{"formula": "Na4Cu2OTe2", "sg": "I4/mmm", "xc": "HSE06", "calculated E_g^dir [eV]": 0.70}